Computed values

| compound | space group | functional | ΔE_coh (DMC − DFT) [eV per atom] |
|---|---|---|---|
| trigonal Sr₂TeCl₂ | P-3m1 | diffusion Monte Carlo on cohesion (with LDA's fixed nodes, against r2SCAN) | 0.02 |